Task: estimate the DFT-PBEsol result for a Pt substitutional on Au in YAuAl (space group Pnma, orthorhombic) (1/8 substitution).
Answer: substitution energy E_sub -0.89 eV